Computed values

HZO (space group No. 7), complex formed by a substitutional Ta impurity at the Hf site and a substitutional Sr impurity at the Hf site (Ta_{Hf}–Sr_{Hf}), polar orthorhombic phase, Hf and Zr in alternate (001) planes, charge 0, spin 1/2, about C1 symmetry, nucleus: Ta with 7 O at 1.85 to 2.28 Å, part of the defect, 3.74 Å from the atom with the most spin / HSE06 (remark: transition-metal guests' couplings missed their lab check; this charge is never the stable one; the PAW potential made test molecules' isotropic parts too large; the isotropic part lacks core polarization; in a test radical the isotropic part was over 25% off the all-electron value) / A_iso(¹⁸¹Ta) -0.33 MHz